DFT results

With r²SCAN+rVV10, we obtain for Cu$_{6}$GeIn (Pmm2, no. 25) an interfacial adhesion work W$_{adh}$ with Zn(0001) at the r²SCAN+rVV10 level of 2.07 J/m2 and a wetting ratio with the zinc (0001) surface calculated using r2SCAN with the rVV10 van der Waals correction of 1.736.
Calculations on NTi$_{3}$Zn (Cmcm, no. 63) with r²SCAN+rVV10 yield an interfacial adhesion work W$_{adh}$ with Zn(0001) at the r²SCAN+rVV10 level of 2.58 J/m2 and a wetting ratio with the zinc (0001) surface calculated using r2SCAN with the rVV10 van der Waals correction of 2.165.
Calculations on NTi$_{6}$ (P-31m, no. 162) with r²SCAN+rVV10 yield an interfacial adhesion work W$_{adh}$ with Zn(0001) at the r²SCAN+rVV10 level of 2.70 J/m2, an interface energy with Zn(0001) (r2SCAN+rVV10) of 0.24 J/m2 and a wetting ratio with the zinc (0001) surface calculated using r2SCAN with the rVV10 van der Waals correction of 2.271.
Calculations on As$_{3}$CuGe$_{2}$ (Cc, no. 9) with r²SCAN+rVV10 yield an interfacial adhesion work W$_{adh}$ with Zn(0001) at the r²SCAN+rVV10 level of 1.31 J/m2 and a wetting ratio with the zinc (0001) surface calculated using r2SCAN with the rVV10 van der Waals correction of 1.10.
Calculations on Ti5Al2C3 (R-3m) with r²SCAN+rVV10 yield an interfacial adhesion work W$_{adh}$ with Zn(0001) at the r²SCAN+rVV10 level of 3.35 J/m2 and a wetting ratio with the zinc (0001) surface calculated using r2SCAN with the rVV10 van der Waals correction of 2.818.
With r²SCAN+rVV10, we obtain for FeGaMn (Pnma, no. 62) an interfacial adhesion work W$_{adh}$ with Zn(0001) at the r²SCAN+rVV10 level of 2.34 J/m2, an interface energy with Zn(0001) (r2SCAN+rVV10) of 0.19 J/m2 and a wetting ratio with the zinc (0001) surface calculated using r2SCAN with the rVV10 van der Waals correction of 1.968.
Calculations on AlC$_{2}$Ti$_{3}$ (P6$_{3}$/mmc, no. 194) with r²SCAN+rVV10 yield an interfacial adhesion work W$_{adh}$ with Zn(0001) at the r²SCAN+rVV10 level of 3.32 J/m2 and a wetting ratio with the zinc (0001) surface calculated using r2SCAN with the rVV10 van der Waals correction of 2.791.
With r²SCAN+rVV10, we obtain for Co$_{4}$FeMn$_{3}$ (P4/mmm, no. 123) an interfacial adhesion work W$_{adh}$ with Zn(0001) at the r²SCAN+rVV10 level of 3.29 J/m2.
Calculations on MnCo (Pm-3m) (partner: Zn(0001), face: (1 1 0)) with r²SCAN+rVV10 yield an interfacial adhesion work W$_{adh}$ with Zn(0001) at the r²SCAN+rVV10 level of 3.38 J/m2, a wetting ratio with the zinc (0001) surface calculated using r2SCAN with the rVV10 van der Waals correction of 2.839 and an interface energy with Zn(0001) (r2SCAN+rVV10) of 0.02 J/m2.